Simulation summary

TM run on Pt₂CoMn₉ (P-3m1) (remark: not the ground state; doubtful: it includes the strain energy of another functional's geometry) finished: energy of mixing from Mn3Co and Mn3Pt in the Pm-3m structure = 13.79 meV/atom